cubic Y$_{6}$Al$_{2}$CO (space group #225) was studied in r²SCAN, where its N(E$_{F}$) equals 0.41 per eV per atom.